Within r²SCAN+U, the (10-1) facet of VTaO4 [P21/c] (outermost layer 2 O, subsurface TaV) is found to have a moment within spheres of topmost atoms (V) of 1.50 μB.
La vacancy diffusion in LaYO3 (lanthanum yttriate) [Ibca] (ion charge: 3, path: the easiest) was studied in HSE06 on a learned potential's paths, where its migration barrier by its own sites alone equals 1.67 eV.
Within r²SCAN with HSE06 band edges, the point defect Vac_N in VBa2N3 [Cmce] (8f lattice site located at 0, 0.1, 0.37) (remark: further charges may be stable) is found to have a transition level above valence band (+2/+1) of 0.95 eV, a transition level below conduction band (+2/+1) of 1.45 eV, a transition level above valence band (+1/0) of 2.38 eV and a transition level below conduction band (+1/0) of 0.02 eV.
Within r²SCAN with HSE06 band edges, the point defect Zr_Tb in Ti2Tb2O5S2 [I4/mmm] (Δμ at the growth limit of lowest defect ΔH_f) is found to have a formation energy with Fermi level in mid gap of -0.34 eV.